Computed values

When a (001) film of W2MoSi6 (about 10 Å thick ({100} on the underlying tetragonal axes), with Ta for the outermost W) is calculated with LDA, the electron work function is 5.07 eV.

We ran r2SCAN on ordered Mg₀.₇₅Zn₀.₂₅O (Cmmm) and found that its a-axis lattice constant is 5.965 angstrom, its b is 8.441 angstrom and its unit-cell edge length c is 2.987 angstrom.

When a Pb atom occupying a B lattice site (site 3 of 5) in GaB₅P₃As₃ (P3m1) (1-in-15 replacement) is calculated with r2SCAN, the energy of substitution is 3.46 eV.

We ran PBE on a neutral Al vacancy (site 2 of 2) in hexagonal tungsten bronze-type AlF₃ (24-atom simulation cell, F-rich chemical potentials) (remark: doubtful: it includes the strain energy of another functional's geometry) and found that its formation enthalpy is 3.35 eV.

When a Rb atom occupying a K lattice site in KScO₂ (R3̄m) (1-in-7 replacement) is calculated with PBE (remark: doubtful: it includes the strain energy of another functional's geometry), the energy of substitution is 0.47 eV.

We ran PET-OMAD-S (machine-learned potential) on PtAu (P4/mmm) and found that its V/N is 15.9 A^3/atom.

When ordered In₀.₇₅Ga₀.₂₅P (P4̄3m) is calculated with PET-MAD-S 1.6+D3(BJ) (machine-learned potential), the bulk elastic modulus is 70 GPa.

When Rb2ZrF6 (P-3m1) is calculated with r2SCAN, the highest Γ-point phonon frequency of the simulation cell is 578.3 cm^-1.

When the (0001) surface of Rh2O3 (R-3c) (9.3 Å film) is calculated with WC, the conduction band minimum below the vacuum level is 4.58 eV.

We ran PW91 on the (101) surface plane of CuO (P4₂/mmc) (5.1 Å thick) and found that its electronic DOS in a window of about ±0.2 eV centered on the Fermi energy is 0.706 states/eV per atom.

We ran PBEsol on ZnSnAsSb (R3m) and found that its electronic DOS in a window of about ±0.4 eV centered on the Fermi energy is 0.089 states/eV per atom.

Experiment gives Ga2S3 (Cc) a formation enthalpy of -516.3 kJ/mol (298 K). We ran r2SCAN on Ga₂S₃ (R3̄c) and found that its ΔEf is -0.66 eV per atom.

When ordered Zr₀.₅Ti₀.₅Cl₄ (P2) is calculated with LDA, the ΔEf is -2.06 eV per atom.

We ran RPBE on the (11-20) surface of CuGaPCl (R3m) (3.9 Å film) and found that its calculated band-gap energy is 2.26 eV.

We ran r2SCAN+rVV10 on the (001) surface plane of Pt2Mo-type VNi₂ (Immm) (3.8 Å thick) and found that its electronic DOS in a window of about ±0.2 eV centered on the Fermi energy is 1.849 states/eV per atom.

We ran r2SCAN on In₂AlAs₃ (I4̄m2) and found that its calculated largest Eg near the Fermi energy is 0.782 eV and its calculated energy gap between occupied and unoccupied states is 0.782 eV.